DFT results

Formula; Symmetry; Method; Computed band gap [eV]
LiTiF₄; Cmmm, #65; hybrid DFT (HSE06); 3.70
Zn3Cr4PaO12; Im-3; hybrid DFT (HSE06); 0.00
NaY2PaS6; R3; r²SCAN+rVV10; 2.35
calcite-type CoCO₃; -; hybrid DFT (HSE06); 4.41